DFT results

Crystal, Symmetry, System, Theory, Result, experimental value
WGeSi, "I4mm, #107", -, r2SCAN meta-GGA, lattice constant a 3.268 Å; cell parameter along the c axis 7.993 Å, -
LiAg2, P-3m1, "Cu substituting for Li, 1 in 9", GGA-PBE, lattice constant a 2.923 Å; cell parameter along the c axis 6.845 Å; average distance from the dopant site to its 12 nearest neighbors 2.805 Å; volumetric strain based on volume per atom -0.668 %, -
Ac3In, P63/mmc, "Hf substituting for Ac, 1 in 18", r2SCAN meta-GGA, lattice constant a 7.679 Å; cell parameter along the c axis 5.928 Å; average distance from the dopant site to its 12 nearest neighbors 3.663 Å; volumetric strain based on volume per atom -2.341 %, -
Ti₅CN₄, "R3̄m, #166", -, GGA-PBE, lattice constant a 3.016 Å; cell parameter along the c axis 36.92 Å, -
BiSbSe₂Te, -, 2D form, GGA-PBEsol, lattice constant a 4.135 Å; unit-cell edge length b 7.172 Å; thickness t measured between outermost atomic centres 7.220 Å, -
Ga₃AlN₄, "Cm, #8", -, DFT-LDA, lattice constant a 11.54 Å; unit-cell edge length b 3.133 Å; cell parameter along the c axis 5.422 Å; density ρ 5.609 g/cm3; nearest-neighbor distance averaged over all atoms 1.901 Å; β angle of the conventional unit cell 118.0 °, -
Mg₃ZnO₄, "R3̄m, #166", "nitrogen-on-oxygen substitution (NO) (next to 6 Mg), 1 out of 36", GGA-PBE, lattice constant a 3.033 Å; cell parameter along the c axis 29.50 Å; average distance from the dopant site to its 6 nearest neighbors 2.155 Å; volumetric strain based on volume per atom 0.388 %, -
HfS₂, "P6₃mc, #186", -, PBE+D3(BJ), lattice constant a 3.609 Å; cell parameter along the c axis 11.64 Å; density ρ 6.139 g/cm3; nearest-neighbor distance averaged over all atoms 2.542 Å; average interlayer spacing 5.819 Å, HfS2 (P-3m1): density 6.03 g/cm³